Calculated properties

formula; symmetry; case; theory; remark; result; lab value
tetragonal niobium diarsenide(110); I4/mmm; 4.8 Å film; PET-OMat-S (machine-learned potential); -; surface energy σ 0.78 J m-2; -
tetragonal zirconium titanate; I4̄m2; Ta substituting for Ti, under -1% of biaxial strain in the (001) plane, 1 in 5; DFT-LDA; doubtful; "net spin magnetization integrated over the cell 0.114 μB; largest local spin magnetic moment μ_spin 0.018 μB"; -
orthorhombic ThReB₄(010); Cmmm; 4.8 Å film; r2SCAN+SOC; doubtful: it includes the strain energy of another functional's geometry; surface energy σ 2.49 J m-2; -
monoclinic Sc₂AlGa₃N₆; C2/m; -; SevenNet-l3i5 (machine-learned potential); -; bulk modulus K 197 GPa; -
hexagonal MnZnO₂(112̄0); P6̄m2; 3.6 Å film; WC; "not the ground state; doubtful: it includes the strain energy of another functional's geometry"; surface energy σ 1.04 J m-2; -
VMoN2; P-6m2; (11-20) surface, 5.7 Å film; DFT (PBEsol); -; workfunction 4.25 eV; -
monoclinic Ga₃AsSbP; Cm; -; r2SCAN meta-GGA; -; hole effective mass mh* harmonically averaged over directions 0.146 m_e; -
trigonal CsScMoWO₈; P3m1; -; RPBE; -; calculated E_gap 3.62 eV; -
hexagonal GaVC₂; P6₃mc; -; DFT (PBEsol); -; "G_Hill 56.69 GPa; VRH-averaged elastic modulus E 153.2 GPa; elastic stiffness coefficient c11 291.0 GPa; elastic stiffness coefficient c12 165.2 GPa; elastic stiffness coefficient c13 116.3 GPa"; -
orthorhombic Si₃GeSn₂(100); Imm2; 8.2 Å film, hydrogen-capped; HSE06 hybrid DFT; -; calculated E_gap 1.57 eV; -
Bi₂InSbTe₆; -; neutral Te vacancy defect (next to 1 Bi and 2 Sb) in a sheet, 20-atom cell; LAK; doubtful; valence band maximum below the vacuum level 4.58 eV; -
tetragonal Cd₂SSe(110); P4/mmm; 5.5 Å film; r2SCAN meta-GGA; -; CBM depth below vacuum 4.41 eV; -
In5P4As; Imm2; -; DFT (PBE); -; cell volume per atom 27.0 Å³ per atom; -
cubic gold(I) oxide; Pn3̄m; -; MS2; -; calculated occupied-unoccupied gap 0.000 eV; -
TiSSe; P3m1; sheet, 3 layers; PBE+D3(BJ); -; calculated E_gap 0.00 eV; -
AuAg; R-3m; (10-11) surface, 5.0 Å film; DFT (PBE); -; workfunction 4.98 eV; -
zinc-blende ZnTe(110); -; 13.1 Å film; PBE0@PBE; -; CBM depth below vacuum 3.04 eV; ZnTe (F-43m): electron affinity 3.5 eV (approximate value)
hexagonal Sr₆AlGaN₆; P6̄; -; HSE06@PBE; -; calculated E_gap 1.43 eV; -
rhombohedral Ga₂PAs; R3m; neutral P vacancy defect (site 1 of 2), 32-atom cell; DFT-LDA; -; "mean outward relaxation of the nearest neighbours around the defect -0.131 Å; maximum change in position of a host atom 0.554 Å"; -
orthorhombic MgZn₄S₅(100); Imm2; 3.8 Å film; HSE06@PBE; -; calculated min. direct gap 4.137 eV; -
orthorhombic Zn₆S₃SeTe₂; Pmm2; -; HSE06 hybrid DFT; -; "calculated largest energy gap near the Fermi level 2.197 eV; calculated occupied-unoccupied gap 2.197 eV"; -
tetragonal Zr₂CN; P4/mmm; -; r2SCAN meta-GGA; -; "density of states within about 0.4 eV of the Fermi energy 0.235 states/eV per atom; G_Hill 185.2 GPa; VRH-averaged elastic modulus E 445.0 GPa; ZrN–ZrC mixing energy (Fm3̄m endmembers as reference) -55.23 meV atom⁻¹; Poisson's ratio (Hill) 0.202; polycrystalline P-wave velocity 8.477 km s⁻¹"; -
monoclinic Cs₂AgCuO₂(010); C2/m; 11.8 Å film; DFT (PBE); -; surface energy σ 0.18 J m-2; -
monoclinic In₄Ga₄AsP₇; Pm; -; PET-OMAD-S+D3(BJ) (machine-learned potential); -; "G_Hill 35.52 GPa; VRH-averaged elastic modulus E 91.93 GPa; highest zone-center phonon frequency of the computed cell 372.2 cm⁻¹; InGaAs₂–InGaP₂ mixing energy (Amm2 endmembers as reference) 0.824 meV atom⁻¹; Poisson's ratio (Hill) 0.294; empirically estimated Vickers hardness 5.364 GPa"; -
tetragonal InB₂P₂As; I4̄m2; neutral Li at an interstitial site, 30-atom cell, from the pure elements; SevenNet-0 (machine-learned potential); -; E_form -0.06 eV; -
monoclinic Mg₂Ge₃O₈(100); C2/m; 4.9 Å film; PBE+D3(BJ); -; valence band maximum below the vacuum level 5.20 eV; -
Hf2ZrTi2N5; Imm2; (010) surface, 4.4 Å film; DFT (PBEsol); -; workfunction 2.86 eV; -
ZrNi5; F-43m; neutral Ni vacancy (6-fold site), 24-atom cell, Zr-rich; DFT-LDA; -; E_form 1.36 eV; -
orthorhombic CaCl2; Pnnm; Sb substituting for Ca, 25% Sb; DFT (PBE); -; "calculated largest energy gap near the Fermi level 2.070 eV; calculated occupied-unoccupied gap 0.553 eV"; undoped CaCl2 (Pnnm): band gap 10.5 eV (single crystal, XPS and quantum yield)
monoclinic B₅N₂P₂As; Cm; neutral As vacancy defect, 40-atom cell, from the pure elements; DFT (PBE); -; E_form 2.61 eV; -
tetragonal ZrRuO₄; I4₁md; -; DFT (PBEsol); -; formation energy per atom -2.21 eV per atom; -
gamma-TiCu(001); P4/nmm; 11.7 Å film; DFT (PBEsol); -; N(EF) 1.256 states/eV per atom; -